DFT results

According to r²SCAN, zirconium tin oxide (ZrSnO$_{4}$) (Pmn2$_{1}$, No. 31) has a volume of 12.5 Å³ per atom.
At the r²SCAN level, intermetallic Li$_{16}$Cu$_{5}$Al$_{11}$ (P$\bar{4}$m2, No. 115) shows a magnetic moment of 0.00 μB per atom.
According to HSE, LaSbSiO$_{6}$ (P$\bar{6}$c2, No. 188) has a computed least direct gap of 5.98 eV.
According to r2SCAN+U, nickel stannate (R3c, No. 161) has a shear modulus of 93 GPa and a Young's modulus of 241 GPa.